When Ni6CoW [Fmmm] is calculated with r2SCAN (remark: doubtful), the volume is 11 Å³ per atom.
We ran PBEsol on LiAlSe2 [I-42d] and found that its density is 3.473 g/cm³, its mean distance to the nearest neighbour is 2.432 Å, its lattice constant a is 5.855 Å, its lattice constant c is 10.70 Å and its mean distance from the Li site to its 4 nearest neighbours is 2.536 Å.
When Rb3NaS2 [P-4m2] (on the lattice of Cs3NaS2) is calculated with PBEsol0, the calculated smallest direct gap is 3.221 eV.
We ran HSE06 on Ti3Au3Zn3Al2Ga [P-1] (P-1 order with 67% unlike pairs) and found that its density of states within about 0.4 eV of the Fermi level is 0.443 states/eV per atom.